First-principles data

- low-density a-InGaZnO4 model with ρ = 5.24 g·cm⁻³, O atom (bonded to 2 In and 2 Zn at 1.98 to 2.27 Å), defect-free quenched configuration #8: HSE06 on r2SCAN geometries (remark: such values missed their lab check; a learned potential made the glass) quadrupole coupling C_Q of ¹⁷O -1.91 MHz